DFT results

A Br atom (bonded to Si of the surface) of reacted SiBr4 (split into Br3Si (on Ni and Si) and Br (on Si)) on bare NiSi (010) substrate (Pnma axes, b < a, c) (adsorbate coverage of 0.89 per nm²) was studied in r2SCAN ΔSCF on r2SCAN+rVV10 geometries (remark: not checked against measurements; the thin slab distorts; the surface is metastable, as it has a lower form; other products may be lower), where its core-level Br 3d5/2 binding-energy shift (relative to Br bonded to Si in gaseous SiBr4, after adding the adsorbate-free surface's work function) equals -3.00 eV, its initial-state part of the Br 3d5/2 shift (relative to Br bonded to Si in gaseous SiBr4, after adding the adsorbate-free surface's work function) equals -0.56 eV and its final-state (screening) part of the Br 3d5/2 shift (relative to Br bonded to Si in gaseous SiBr4, after adding the adsorbate-free surface's work function) equals -2.44 eV.
Within r2SCAN ΔSCF on r2SCAN+rVV10 geometries, a Br atom (bonded to Al) of intact adsorbed AlBr3 on bare Cu(111) (coverage 1.14 per nm²) (remark: not checked against measurements) is found to have a core-level Br 3d5/2 binding-energy shift (relative to Br bonded to Al in gaseous AlBr3, after adding the adsorbate-free surface's work function) of -2.59 eV, an initial-state part of the Br 3d5/2 shift (relative to Br bonded to Al in gaseous AlBr3, after adding the adsorbate-free surface's work function) of -0.58 eV and a final-state (screening) part of the Br 3d5/2 shift (relative to Br bonded to Al in gaseous AlBr3, after adding the adsorbate-free surface's work function) of -2.01 eV.
A Br atom (bonded to Hf) of intact adsorbed HfBr4 on hydroxylated monoclinic HfO2(-111), with 2.3 terminal OH and 2.3 bridging OH per nm² (coverage 0.76 per nm²) was studied in PBEsol ΔSCF on r2SCAN+rVV10 geometries (remark: not checked against measurements; at best metastable, as a reacted form is lower; a bond of the surface opens), where its core-level Br 3d5/2 binding-energy shift (relative to Br bonded to Hf in gaseous HfBr4) equals -2.57 eV.
Within RPBE ΔSCF on r2SCAN+rVV10 geometries, a Br atom (bonded to Ti, and to 3 Ru of the surface; one of 2 alike) of intact adsorbed TiBr4 on bare Ru(0001) (coverage 0.99 per nm²) (remark: not checked against measurements; partly dissociated, with a bond stretched by over 18%) is found to have a core-level Br 3d5/2 binding-energy shift (relative to Br bonded to Ti in gaseous TiBr4, after adding the adsorbate-free surface's work function) of -1.40 eV.
A Br atom (in Br3Si; bonded to Si; one of 3 alike) of reacted SiBr4 (split into Br3Si (on Si) and Br (on Si)) on bare (100)-oriented silicon surface with asymmetric dimers in a primitive (2×2) pattern (adsorbate coverage of 0.85 per nm²) was studied in PBEsol ΔSCF on r2SCAN+rVV10 geometries (remark: not checked against measurements; other products may be lower), where its core-level Br 3d5/2 binding-energy shift (relative to Br bonded to Si in gaseous SiBr4) equals -1.73 eV.
A Br atom (bonded to Hf; accepting 2 H bonds from O; one of 4 alike) of intact adsorbed HfBr4 on (0001)-oriented α-Al₂O₃ with its surface hydroxylated to 15.3 bridging OH per nm² (adsorbate coverage of 0.73 per nm²) was studied in HSE06 ΔSCF on r2SCAN+rVV10 geometries (remark: not checked against measurements), where its core-level Br 3d5/2 binding-energy shift (relative to Br bonded to Hf in gaseous HfBr4) equals -3.83 eV.
A Br atom (bonded to 2 Ru and Al of the surface) of reacted HBr (split into Br (on Al and Ru) and H (on Ru)) on pristine RuAl (110) facet (adsorbate coverage of 1.00 per nm²) was studied in PBEsol ΔSCF on r2SCAN+rVV10 geometries (remark: not checked against measurements; other products may be lower), where its core-level Br 3d5/2 binding-energy shift (relative to Br bonded to H in gaseous HBr, after adding the adsorbate-free surface's work function) equals -3.40 eV.
Within PBEsol ΔSCF on r2SCAN+rVV10 geometries, a Br atom (in Br3Hf; bonded to Hf) of reacted HfBr4 (split into Br3Hf (on N) and Br (on Si)) on amorphous Si₃N₄ bearing 4.3 NH₂ groups and 4.3 NH groups per square nanometer (adsorbate coverage of 0.86 per nm²) (remark: not checked against measurements; one small patch, and a learned potential made the glass; the surface is metastable, as it has a lower form; other products may be lower) is found to have a core-level Br 3d5/2 binding-energy shift (relative to Br bonded to Hf in gaseous HfBr4) of -3.49 eV.